Simulation summary

Zn₂Te₂O₇ (P1, #1) by DFT-r2SCAN → single-crystal elastic constant C45 -11.7 GPa, single-crystal elastic constant C46 -5.5 GPa, single-crystal elastic constant C56 0.6 GPa
MgZrRh (Pnma, #62) by DFT-r2SCAN → single-crystal elastic constant C11 154 GPa, single-crystal elastic constant C12 77.1 GPa, single-crystal elastic constant C13 80.8 GPa, single-crystal elastic constant C22 184 GPa, single-crystal elastic constant C23 89.1 GPa, single-crystal elastic constant C33 189 GPa
Fe₂Al₃Si (Fd3̄m, #227) by DFT-r2SCAN → single-crystal elastic constant C11 272 GPa, single-crystal elastic constant C12 67.3 GPa, single-crystal elastic constant C44 90.1 GPa
Ge₂SbO₆ (C2/c, #15) by DFT-r2SCAN → single-crystal elastic constant C46 -8.9 GPa
ordered IrGe₀.₇₅Si₀.₂₅ (Pm, #6) by DFT-r2SCAN → single-crystal elastic constant C46 -1.2 GPa
NbWMo (Fmm2) by DFT-r2SCAN → single-crystal elastic constant C11 441 GPa, single-crystal elastic constant C12 157 GPa, single-crystal elastic constant C13 162 GPa, single-crystal elastic constant C22 381 GPa, single-crystal elastic constant C23 211 GPa, single-crystal elastic constant C33 390 GPa
BaGeIrO₆ (P312, #149) by DFT-r2SCAN → single-crystal elastic constant C11 213 GPa, single-crystal elastic constant C12 106 GPa, single-crystal elastic constant C13 59.4 GPa, single-crystal elastic constant C33 129 GPa, single-crystal elastic constant C44 36.7 GPa, single-crystal elastic constant C15 -17.3 GPa
Y₃CoPd (P2₁/m, #11) by DFT-r2SCAN → single-crystal elastic constant C46 -0.7 GPa
C₁₂H₁₈BBrN₃P (P1̄, #2) by r2SCAN+rVV10 → single-crystal elastic constant C24 2.4 GPa, single-crystal elastic constant C25 0.6 GPa, single-crystal elastic constant C26 -1.8 GPa, single-crystal elastic constant C34 -0.3 GPa, single-crystal elastic constant C35 0.6 GPa, single-crystal elastic constant C36 -1.0 GPa
MgIr4ZnGa2 (P4/mmm) by DFT-r2SCAN → single-crystal elastic constant C11 378 GPa, single-crystal elastic constant C12 137 GPa, single-crystal elastic constant C13 160 GPa, single-crystal elastic constant C33 352 GPa, single-crystal elastic constant C44 121 GPa, single-crystal elastic constant C66 95.9 GPa
Y₅Sc₃Se₈ (R3̄m, #166) by DFT-r2SCAN → single-crystal elastic constant C11 133 GPa, single-crystal elastic constant C12 48.1 GPa, single-crystal elastic constant C13 72.5 GPa, single-crystal elastic constant C33 111 GPa, single-crystal elastic constant C44 66.4 GPa, single-crystal elastic constant C14 -33.2 GPa
BiRhSe (P213) by DFT-r2SCAN → single-crystal elastic constant C11 216 GPa, single-crystal elastic constant C12 59.5 GPa, single-crystal elastic constant C44 54.0 GPa